zinc-blende gallium monophosphide in F-43m, No. 216, gallium vacancies, net charge -3 e / r²SCAN (remark: a lower structure may have been missed; this charge state may not be the stable one) / distance from the vacant site to P (the 4 nearest P) 2.15 Å
zinc-blende indium monophosphide, indium vacancies, net charge -3 e / r²SCAN (remark: a lower structure may have been missed; this charge state may not be the stable one) / distance from the vacant site to P (the 4 nearest P) 2.25 Å